monoclinic Sr₅Ga₆O₁₄ in P2₁/c, Co substituting for Ga, site 4e at 0.1 0.73 0.74
functional: r²SCAN with HSE06 band edges
emission width at 300 K (electron capture at charge +1): 0.67 eV